DFT results

1T-SnSe2, 2D slab, 4-layer by PBE+D3 (remark: doubtful: the cell may not be fully relaxed) -> IP 5.92 eV
MnCo3 (#123) by DFT (PBEsol) -> mean atomic volume 11.0 A^3/atom